Simulation summary

formula & symmetry & method & result \\
\hline
orthorhombic Mn4Ti3Si4 & No. 71 & r²SCAN & mean atomic volume 14 Å³ per atom \\
CaAu2In & Fm-3m & r²SCAN & calculated band gap 0.0 eV \\